First-principles data

Calculations on the product complex of the gas-phase protolysis Hf(CH3O)4 + HCOOH → Hf(CH3O)3(HCOO) + CH3OH (singlet) with r²SCAN-D4//ωB97X-D3(BJ) (remark: not checked against measurements) yield a relative enthalpy at 298 K (vs. separated reactants) of -105.4 kJ mol⁻¹.

With HSE06 on r²SCAN geometries, we obtain for an O atom (bonded to 3 In and 1 Zn; 3.10 Å from the defect) at an O vacancy (charge +2; the missing O was bonded to 2 In and 1 Zn; nearest metals Zn at 1.9 Å, In at 2.2 Å, In at 2.3 Å, In at 3.2 Å and In at 3.5 Å) in amorphous In-Ga-Zn oxide (In:Ga:Zn = 10:1:1) (remark: such values missed their lab check; a learned potential made the glass) a ¹⁷O quadrupole coupling constant (C_Q) of 2.87 MHz.

With DFT (PBEsol), we obtain for a single Ta adatom on Au(111) under 1.5% of biaxial compression (remark: the same calculation in r2SCAN+rVV10 missed its lab check on metal adatoms; the adatom is metastable, as it's lower once it enters or rearranges the surface) an adatom adsorption energy E_ads (gas-phase atom as zero, negative if bound) of -4.902 eV.

Calculations on an O atom (bonded to 1 Ga and 2 Zn; 2.66 Å from the defect) at an O vacancy holding one H (charge -1; as H on metal; the missing O was bonded to 2 Ga and 1 Zn; nearest metals Ga at 1.5 Å, Ga at 1.5 Å, Zn at 2.1 Å, Zn at 3.5 Å and Zn at 3.6 Å) in non-crystalline In–Ga–Zn oxide with [In]:[Ga]:[Zn] = 1:4:1 with HSE06 on r²SCAN geometries (remark: such values missed their lab check; a learned potential made the glass; metals trap two of the electrons, and in HSE06 such forms are almost never as stable as charge +1) yield a ¹⁷O quadrupole coupling constant (C_Q) of 3.22 MHz.

With RPBE on r²SCAN geometries, we obtain for an In-for-N substitution (In_{N}) in MoN (molybdenum mononitride) (space group Pnma, #62) (remark: not checked against measurements; the perfect host can distort, which makes this less sure) an In impurity formation energy, referenced to bulk In and N2 of 8.52 eV.

Calculations on the reaction N-AlMe(OiPr)* + N2H4 → N-Al(OiPr)(NHNH2)* + CH4 (co-reactant's ligand exchange; following N-H* + AlMe2(OiPr) → N-AlMe(OiPr)* + CH4; the grafted Al is bonded to one N and two NH2 of the surface) on β-phase Si3N4(0001) at coverages of 6.0 NH2 nm⁻² and 6.0 NH nm⁻² (1.50 nm² supercell) with r²SCAN+rVV10 (remark: this method missed its lab check on barriers; a lower path may exist) yield an intrinsic activation energy (adsorbed state to transition state) of 1.28 eV, a transition-state energy relative to the separated reactants of 0.72 eV and a reverse activation barrier from an intermediate of 2.04 eV.

With ωB97X-D3(BJ), we obtain for an intermediate of the gas-phase reaction MoH2Cp2 + Si(CH3)(OSiH3)3 → MoH2(CH3)Cp + Si(OSiH3)3(cyclo[CHCHCHCHCH]) (singlet, whose only reacting bonds are the old Mo-C and the new Mo-C; second reactant: a molecular model of a methyl; surface modeled: a low-k organosilicate) a length of the Mo–C bond that is cleaved in the reaction of 2.31 angstrom, a Mayer bond order for the molybdenum–carbon bond that undergoes cleavage in the reaction of 2.32, a length of the Si–C bond that is cleaved in the reaction of 2.67 angstrom, a Mayer bond order for the silicon–carbon bond that undergoes cleavage in the reaction of 0.08, a Mo–C separation for the bond created by the reaction of 2.23 angstrom and a bond order (Mayer) of the Mo–C bond formed on going from reactants to products of 1.01.

With RPBE on rescaled r²SCAN geometries, we obtain for a free-standing 0.39 nm thick (101) film of Ta2Si (space group I4/mcm) (6 atomic layers, both faces Ta-terminated and cut 0.34 Å above the next Si layer) (remark: this method missed its lab check on elements' work functions) a workfunction ϕ of 4.01 eV.

With r²SCAN+rVV10, we obtain for (Zn, Ti)-codoped w-AlN with Zn on 8.33% and Ti on 8.33% of cation sites ((0001) thin film, +1% epitaxial strain, one Al40Zn4Ti4N48 SQS supercell, lowest unconstrained path found for ferroelectric switching of 48 f.u.) (remark: not checked against measurements) a transition-state energy for polarization switching, relative to the initial polar state of 77.5 meV per formula unit.

With HSE06 on r²SCAN geometries, we obtain for an O atom (bonded to 4 In; 2.74 Å from the defect) at interstitial H (charge -1; as H on metal; nearest metals Zn at 1.7 Å, In at 1.9 Å, In at 3.1 Å, Zn at 3.2 Å and In at 3.2 Å) in non-crystalline In–Ga–Zn oxide with [In]:[Ga]:[Zn] = 4:1:1 (remark: such values missed their lab check; a learned potential made the glass; usually not the lowest form at this charge; the sign means little, as η is near 1) a ¹⁷O quadrupole coupling constant (C_Q) of -2.22 MHz.

Calculations on polar orthorhombic (Pca21) HfO2 with Y on 12.5% of the cation sites and W on 6.25% of the cation sites (stress-free, one quasi-random Hf26Y4W2O64 cell, uniform polarization reversal with the polar and spacer layers swapping roles) with r²SCAN+rVV10 (remark: this method missed its lab check; another path to the same state is lower; real films switch at far lower fields) yield an intrinsic coercive field from the maximum slope of the switching path, forward of 12.4 MV/cm and an ideal coercive field from the steepest point of the switching energy profile, backward of 12.7 MV/cm.

With r²SCAN on r²SCAN+rVV10 geometries, we obtain for the reaction Si-O + HBr → Si-Br + H-O of one molecule with one Si-O bond in amorphous phase of Hf2Si2O5N2 (one bond chosen for a low TS, 1.61 Å long, coordination 3 O + 1 N at the attacked Si and 2 Si at the leaving O, angle at that O 176°) (remark: not checked against measurements; a learned potential made the glass; other bonds change too; the search is unsure in glasses with a metal) a pre-reaction complex (PRC) formation energy from the free gas molecule and the empty glass host of 0.95 eV.

With optB88-vdW//rev-vdW-DF2, we obtain for atomic I adsorbed on Si-terminated tetragonal MoSi2(112) precovered with 3.6 (Cp) per nm² (surface cell area 1.65 nm²) (remark: the same calculation in rev-vdW-DF2 missed its lab check on clean surfaces; the search may have missed a lower arrangement of the layer; the clean surface's cell may differ in width) a ΔΔE_ads vs. clean surface (positive = weaker binding) of 0.56 eV.

Calculations on substitutional C on an O site with added H near the amorphous Al2O3/amorphous InGaZnO4 interface (distance from interface 1 into the amorphous InGaZnO4: 6.9 Å) with HISS (remark: one site in one model; includes a wider rearrangement of the stack; an unsure charge correction; its depth differs with its charge; not checked against measurements) yield a binding energy Eb referenced to an isolated H atom, positive for a bound state, with the defect charge unchanged at +4 of 0.19 eV.

Calculations on polar Pca2₁ Hf0.75Zr0.25O2 containing Al on 12.5% of cation sites together with compensating O-site vacancies on 3.12% of O sites (fully relaxed, single Hf21Zr7Al4O62 SQS) with HSE06 on r²SCAN+rVV10 geometries (remark: not checked against measurements) yield a calculated band gap (counting any defect levels) of 5.46 eV.

With rev-vdW-DF2, we obtain for HCl adsorbed on the O-precovered (7.2 nm⁻²), Si-terminated (112) surface of tetragonal WSi2 (surface cell area 1.24 nm²) (remark: the surface itself rearranges; the layer rearranges into a lower form than its reference; the layer has a lower arrangement that the search missed; the search may have missed a lower arrangement of the layer; may include a further rebuilding of the surface) a net atoms-in-molecules (AIM) charge of the adsorbate of -0.05 e, an adsorption-induced work function change of 0.19 eV and a maximum harmonic vibrational wavenumber of the adsorbate of 2591 cm⁻¹.